Calculated properties

interstitial carbon just below the silicon-terminated (10$\bar{1}$2) surface of TaSi$_2$, C in its lowest-energy position at depths up to 2.15 Å, 1.0 atoms nm⁻² by BEEF-vdW on rescaled rev-vdW-DF2 geometries (remark: the same calculation in rev-vdW-DF2 missed its lab check on pure metals) => absorption energy (C taken from gaseous CH4 minus 2 H2, negative if exothermic) 2.42 eV, energy relative to C on the surface 0.46 eV
subsurface interstitial H under the Ir(111) surface, 1.7 H atoms/nm², most stable site up to 2.15 Å deep by rev-vdW-DF2 (remark: this method missed its lab check on pure metals) => absorption energy (H taken from gaseous ½ H2, negative if exothermic) 1.16 eV, energy relative to H on the surface 1.65 eV